DFT (r2SCAN) predicts that substitutional Au on the Ga site at the As-core undissociated 60° dislocation in gallium(III) arsenide (F$\bar{4}$3m) (Burgers vector 1/2⟨110⟩, line along ⟨110⟩, glide plane (111), core structure: glide set, with a 5/7 ring and a single period, one defect per 16.0 Å of line) (remark: this method missed its lab check in Si) has a dislocation binding energy with the Fermi level at the middle of the band gap, positive if attractive, defect charge -1 in the bulk and 0 at the dislocation core of 1.10 eV, a segregation energy to the dislocation for charge state +1, sign chosen so that positive means attraction of 1.55 eV, a segregation energy to the dislocation for charge state 0, sign chosen so that positive means attraction of 1.30 eV, a segregation energy to the dislocation for charge state -1, sign chosen so that positive means attraction of 0.72 eV and a segregation energy to the dislocation for charge state -2, sign chosen so that positive means attraction of 0.79 eV.